ordered ZnS₀.₇₅Se₀.₂₅ in P6₃mc, #186, As_Se, 1 out of 6 by r2SCAN meta-GGA => lattice constant a 3.847 Å, c 25.36 Å, avg. dopant–NN distance (4 neighbors) 2.386 Å, volumetric strain based on volume per atom -0.108 %
SrZn₃ in Pmmn, #59 by r2SCAN meta-GGA => lattice constant a 4.283 Å, b-axis length 6.913 Å, c 6.023 Å, D_calc 5.284 g/cc, average nearest-neighbor distance 2.748 Å, shortest interatomic distance 2.560 Å
RuGaF6 in R-3 by r2SCAN meta-GGA => lattice constant a 4.954 Å, c 13.44 Å
monoclinic LaTaO₄, Ba_La, 1 out of 4 by r2SCAN meta-GGA => lattice constant a 7.657 Å, b-axis length 5.767 Å, c 7.884 Å, avg. dopant–NN distance (8 neighbors) 2.744 Å, volumetric strain based on volume per atom 2.970 %
Ti₂NbRh₂Cu₂Al in Pmm2, #25 by r2SCAN meta-GGA => lattice constant a 4.224 Å, b-axis length 4.359 Å, c 6.347 Å, D_calc 7.794 g/cc, average nearest-neighbor distance 2.531 Å, mean nearest-neighbour (NN) distance of titanium for a coordination number of 4 2.613 Å
MgZnSe2 in Cm, under +0.8% of biaxial strain in the (10-10) plane ({211} on the underlying cubic axes) by DFT (PBEsol) => lattice constant a 7.013 Å, b-axis length 4.112 Å, c 13.75 Å
ordered Ba₀.₇₅Ca₀.₂₅, thin (110)-oriented layer, thickness: approx. 14 Å by DFT (PBEsol) => lattice constant a 6.754 Å, b-axis length 9.373 Å, average nearest-neighbor distance 3.971 Å, thickness t measured between outermost atomic centres 10.27 Å
YScPt₄Al₂ in P6̄m2, #187, Ni_Al, 1 out of 8 by r2SCAN meta-GGA => lattice constant a 4.274 Å, c 8.960 Å, avg. dopant–NN distance (6 neighbors) 2.585 Å, volumetric strain based on volume per atom -0.479 %
H₃CdSeBr₃ in P1, #1 by rev-vdW-DF2 => lattice constant a 4.496 Å, b-axis length 6.345 Å, c 6.581 Å, D_calc 3.852 g/cc, average nearest-neighbor distance 1.979 Å, mean nearest-neighbour (NN) distance of selenium for a coordination number of 3 1.539 Å
L12 AuCu₃ in Pm3̄m, #221, Zn_Cu, 1 out of 24 by r2SCAN meta-GGA => lattice constant a 3.742 Å, avg. dopant–NN distance (12 neighbors) 2.660 Å, volumetric strain based on volume per atom 0.450 %
Cu3In in Immm by DFT (PBEsol) => lattice constant a 4.244 Å, b-axis length 4.250 Å, c 6.044 Å, D_calc 9.305 g/cc, average nearest-neighbor distance 2.604 Å, mean nearest-neighbour (NN) distance of indium for a coordination number of 8 2.606 Å
SrIn₂O₄ in Fd3̄m, #227, H_O, 1 out of 16 by r2SCAN meta-GGA => lattice constant a 9.518 Å, avg. dopant–NN distance (4 neighbors) 2.324 Å, volumetric strain based on volume per atom 1.502 %
Ca₂SnO₄ in Pbam, #55, W_Sn, 1 out of 4 by r2SCAN meta-GGA => lattice constant a 5.707 Å, volumetric strain based on volume per atom -0.437 %
TaNbW2 in F-43m, Zr substituting for Ta, 25% Zr by r2SCAN meta-GGA => lattice constant a 6.469 Å, avg. dopant–NN distance (8 neighbors) 2.822 Å, volumetric strain based on volume per atom 1.032 %
kesterite-type Cu₂ZnGeS₄, W_Zn, 1 out of 4 by r2SCAN meta-GGA => lattice constant a 5.307 Å, c 10.62 Å, avg. dopant–NN distance (4 neighbors) 2.285 Å, volumetric strain based on volume per atom 0.981 %
RbTl₂InBr₄ in P2/m, #10, Hg_Tl (site 1 of 2), 1 out of 8 by r2SCAN meta-GGA => lattice constant a 8.151 Å, b-axis length 4.870 Å, c 8.157 Å, avg. dopant–NN distance (6 neighbors) 3.817 Å, volumetric strain based on volume per atom -0.447 %
Ni3Cu3Al2 in P3m1, Sn substituting for Al (next to 6 Al and 6 Cu), 12.5% Sn by r2SCAN meta-GGA => lattice constant a 2.638 Å, c 16.17 Å, avg. dopant–NN distance (12 neighbors) 2.657 Å, volumetric strain based on volume per atom 2.443 %
Ti3TaGa2N2 in P3m1, Mn substituting for Ti (site 2 of 3), 1 in 12 by r2SCAN meta-GGA => lattice constant a 3.002 Å, c 13.41 Å, avg. dopant–NN distance (3 neighbors) 2.141 Å, volumetric strain based on volume per atom -0.140 %
Hf3Zr9O4 in R32 by r2SCAN meta-GGA => lattice constant a 5.631 Å, c 31.05 Å
Ba₂LaTaO₆ in C2/m, #12, Sc_Ta, 1 out of 4 by r2SCAN meta-GGA => lattice constant a 10.59 Å, b-axis length 6.095 Å, c 6.168 Å, avg. dopant–NN distance (6 neighbors) 2.103 Å, volumetric strain based on volume per atom 0.591 %
La₃YO₆ in R3̄, #148, Ca_La, 1 out of 12 by r2SCAN meta-GGA => lattice constant a 10.11 Å, c 11.80 Å, avg. dopant–NN distance (6 neighbors) 2.446 Å, volumetric strain based on volume per atom -0.707 %
YRu₂Zn₂C in P4/mmm, #123, Cl_C, 1 out of 4 by r2SCAN meta-GGA => lattice constant a 4.116 Å, c 5.532 Å, avg. dopant–NN distance (4 neighbors) 2.313 Å, volumetric strain based on volume per atom 4.441 %
Ti₂Pt₃Cu₃ in R32, #155 by r2SCAN meta-GGA => lattice constant a 7.034 Å, c 8.006 Å, D_calc 12.66 g/cc, average nearest-neighbor distance 2.509 Å, shortest interatomic distance 2.469 Å
Ga₂Al₂N₃As in P1, #1, Ge_As (next to 1 Al and 3 Ga), 1 out of 4 by r2SCAN meta-GGA => lattice constant a 3.263 Å, b-axis length 5.945 Å, c 11.45 Å, avg. dopant–NN distance (4 neighbors) 2.281 Å, volumetric strain based on volume per atom -0.515 %